ZrTi2TaN4 (P2/m), Pb substituting for Zr, 1 in 4 by r²SCAN-L (remark: doubtful: it includes the strain energy of another functional's geometry) → substitution energy 7.52 eV
monoclinic Li₂MgZrSe₄ (P2/m) by MACE-MPA-0 (machine-learned potential) → energy of formation -1.30 eV/atom
A15 Mo₃Ir, platinum-for-iridium substitution (Pt_Ir), 1 out of 8 by DFT-r2SCAN → lattice constant a 4.969 Å, mean distance from the doped site to its 12 nearest neighbours 2.790 Å, change in volume per atom 0.144 %
Tl4PbTe3 (I4/mcm), Cl substituting for Te (8-fold site), 1 in 12 by r²SCAN+rVV10 (remark: doubtful: it includes the strain energy of another functional's geometry) → substitution energy -0.64 eV